{"formula": "Fr₂Cs₂CuBr₃", "sg": "Cmmm, No. 65", "xc": "DFT-HSE06", "remark": "doubtful: it includes the strain energy of another functional's geometry", "energy of mixing from Fr4CuBr3 and Cs4CuBr3 in the Cmmm structure [meV/atom]": 0.375}